{"formula": "Fe", "case": "(0001)-oriented slab, thickness ≈ 8 Å, Ni substituted for the outermost Fe", "xc": "DFT-HSE06", "density of states within about 0.2 eV of the Fermi level [states/eV per atom]": 0.392, "spin polarisation near the Fermi level [%]": -51.32, "largest spin moment on one atom [μB]": 2.948}
{"formula": "Sc₈AgGa₂", "sg": "C2/m, no. 12", "xc": "DFT (LDA)", "density of states within about 0.4 eV of the Fermi level [states/eV per atom]": 1.285}
{"formula": "K2In2AsP", "sg": "P-1", "xc": "DFT (LDA)", "mean electron mass [m_e]": 0.17}
{"formula": "Pd₈Al₂Sb", "sg": "C2/m, no. 12", "case": "(100)-oriented surface, d_slab = 6.6 Å", "xc": "SevenNet-l3i5 (machine-learned potential)", "surface energy [J/m2]": 1.57}
{"formula": "CaMg₂Cu₂", "sg": "I4/mmm, no. 139", "xc": "DFT-PBEsol", "volume [Å³/atom]": 20.1}
{"formula": "Ru2CoCuAl2", "sg": "P4/mmm", "case": "(101) surface, 8.3 Å film", "xc": "DFT (LDA)", "density of states within about 0.2 eV of the Fermi level [states/eV per atom]": 1.087}
{"formula": "La₂Ni₄AuSb₃", "sg": "P4̄m2, no. 115", "case": "neutral V_La, supercell size: 30 atoms, reference: pure elements", "xc": "MACE-MPA-0 (machine-learned potential)", "defect formation energy [eV]": 3.99}
{"formula": "InAl₅PAs₅", "sg": "Cm, no. 8", "xc": "DFT-r2SCAN", "remark": "doubtful", "mean electron mass [m_e]": 0.32}
{"formula": "Ti₂CoIn", "sg": "C2/m, no. 12", "case": "(100)-oriented surface, d_slab = 18.5 Å", "xc": "DFT-r2SCAN", "surface energy [J/m2]": 1.72}
{"formula": "GaAl4PAs4", "sg": "Imm2", "case": "(100) surface, 8.0 Å film", "xc": "AM05", "remark": "doubtful: it includes the strain energy of another functional's geometry", "surface energy [J/m2]": 0.77}
{"formula": "Mg₂Pt", "sg": "I4/mcm, no. 140", "case": "(101)-oriented surface, d_slab = 6.3 Å", "xc": "rMS-RPBEl", "remark": "doubtful: it includes the strain energy of another functional's geometry", "surface energy [J/m2]": 1.19}
{"formula": "Ti₄MoC₅", "sg": "R3̄m, no. 166", "xc": "SevenNet-0 (machine-learned potential)", "bulk modulus [GPa]": 275}
{"formula": "Y₃Ag₂Al₇", "sg": "C2/m, no. 12", "case": "Pb_Al (6-fold site), 1/21 substitution", "xc": "r2SCAN+rVV10", "density of states within about 0.4 eV of the Fermi level [states/eV per atom]": 0.318}
{"formula": "LaNiCuAl₂", "sg": "P4/nmm, no. 129", "xc": "optB86b-vdW", "remark": "doubtful: it includes the strain energy of another functional's geometry", "energy of formation [eV/atom]": -0.47}
{"formula": "MgMnGe", "case": "(100)-oriented slab, film thickness ~8 Å", "xc": "DFT-PBEsol", "net moment [μB/atom]": 0.73}
{"formula": "Ba₂In₂O₅", "sg": "C2/m, no. 12", "case": "(001)-oriented surface, d_slab = 5.9 Å", "xc": "SCAN+rVV10", "electron affinity [eV]": 3.55}